{"formula": "Al₂BaGa₂Mg", "sg": "#164", "xc": "DFT-r2SCAN", "electrons per atom (filled shells, Al 3p)": 2.3, "band centre from the Fermi level (filled shells, Al 3p) [eV]": -3.26}